Calculated properties

With PET-MAD-S 1.6 (machine-learned potential), we obtain for Zr2RuZn in P4/mmm (remark: without LO-TO splitting) a highest zone-center phonon frequency of 202 cm-1.